DFT results

* hydroxylated monoclinic HfO2(-111), with 2.3 terminal OH and 2.3 bridging OH per nm², C atom (in C3H8HfN; bonded to 3 H and N) of the adsorbed product of the step O-H* + (O)2Hf(NEtMe)2* → (O)3Hf(NEtMe)* + HNEtMe (earlier: Hf(NEtMe)4 binds at O-H and loses NEtMe as HNEtMe, then the grafted group loses NEtMe as HNEtMe to another O-H), coverage 0.76 per nm²: HSE06 ΔSCF on r²SCAN+rVV10 geometries (remark: not checked against measurements; the product may have lower forms) ΔBE(C 1s) relative to C bonded to 3 H and 1 N in Hf(NEtMe)4(g) 0.07 eV
* Si2N2O (space group Cmc21), N on O's site next to interstitial H, charge 0: r2SCAN meta-GGA N Bader charge (one atom, 0.5 Å from the defect center) -1.99 e, q_Bader(Si) averaged over 2 atoms 1.9 Å from the defect center 3.09 e, q_Bader(N) averaged over 2 atoms 2.6 Å from the defect center -2.31 e, q_Bader(N) averaged over 2 atoms 3.1 Å from the defect center -2.31 e, q_Bader(N) averaged over 2 atoms 3.2 Å from the defect center -2.31 e, O Bader charge (one atom, 3.3 Å from the defect center) -1.64 e
* gas-phase dissociation AsMe2(NCO) → AsMe(NCO) + CH3: B2GP-PLYP-D3(BJ)//ωB97X-D3(BJ) (remark: not checked against measurements) dissociation energy at 0 K 2.65 eV
* Ru substituting for one Co atom at a depth of 3.0 Å in Co/Si-terminated CoSi(100): r²SCAN+rVV10 on rescaled rev-vdW-DF2 geometries (remark: the same calculation in rev-vdW-DF2 missed its lab check on pure metals; the slab may have a lower magnetic state) segregation energy E_seg with respect to the same type of site at a depth of 4.3 Å (negative if this site is favoured) -0.12 eV
* reaction cyclo[CH₂CH₂CH₂CH₂CH₂]* → cyclo[CH₂CH₂CH₂CH₂CH]* + H* on Si-terminated NbSi₂(101̄2): RPBE//rev-vdW-DF2 (remark: not checked against measurements) reaction energy with each species adsorbed separately -0.07 eV
* aqueous conversion of [Mn(C4H4O6)(H2O)3] (octahedral, sextet, ligand bound by 1 alcohol OH and 2 carboxyl O, protonated at alcohol O and coordinated alcohol O) to [Mn(C4H4O6)(H2O)5] (octahedral, sextet, ligand bound by 1 carboxyl O, protonated at alcohol O ×2), balanced by liquid water; ligand, in any protonation state: L-tartrate: r²SCAN-D4/SMD//B3LYP-D4 with no outer waters (remark: not checked against measurements) Gibbs energy change under standard-state conditions at 25 °C 9.0 kJ/mol
* Si(100)-(2×1), with one OH and one H on each dimer, and every OH on the same side of the row, reaction O-H* + HfCl4 → O-HfCl3* + HCl (first ligand exchange), 1.18 nm² cell: transition-state theory on rev-vdW-DF2//r²SCAN+rVV10 (remark: r2SCAN+rVV10 missed its lab check on barriers) common logarithm of the barrier-crossing frequency per free site, in s⁻¹, from the gas at 1 Torr and 300 °C 4.0, common logarithm of the barrier-crossing frequency per free site, in s⁻¹, from the gas at 1 Torr and 400 °C 3.5, log10 k_ads→TS (k in s⁻¹) at 100 °C 5.7, log10 k_ads→TS (k in s⁻¹) at 200 °C 7.2, log10 k_ads→TS (k in s⁻¹) at 300 °C 8.2, log10 k_ads→TS (k in s⁻¹) at 400 °C 8.9
* pristine W(110), tetrakis(dimethylamido)hafnium adsorbed on a full inhibitor layer of pyrrole (bound by pyrrole → C4H4N* + ½ H2; 4.7 per nm²), 10 Pa gas pressure, 1.48 nm² cell: transition-state theory on r²SCAN+rVV10 (remark: not checked against measurements; with estimated vibrations) log₁₀ of the equilibrium fractional surface coverage of the undissociated molecule at 250 °C, reactions excluded -5.3